ωB97M-V/C-PCM//B3LYP-D4 gives Si–Si hydrolysis of SiH2F-SiH3 (silicon cluster model, aqueous, NH3-assisted) (3 further explicit waters, etchant at 1 mol/L, associative path) (remark: this method missed its lab check; in ωB97M-V/SMD it lies below a neighboring minimum, so is no barrier from that side) a Gibbs energy of the third transition state relative to the separated reactants (H transfer, 25 °C) of 28.4 kJ/mol.

HSE06 on r2SCAN geometries predicts that an O atom (bonded to 3 In and 1 Zn; 3.36 Å from the defect) at an O vacancy holding one H (charge +1; as H on metal; the missing O was bonded to 4 In; nearest metals In at 2.0 Å, In at 2.5 Å, In at 2.6 Å, In at 3.4 Å and In at 4.2 Å) in amorphous mixed oxide of indium, gallium and zinc in the atomic proportions 10:1:1 (remark: such values missed their lab check; a learned potential made the glass) has a quadrupole coupling C_Q of ¹⁷O of 3.23 MHz.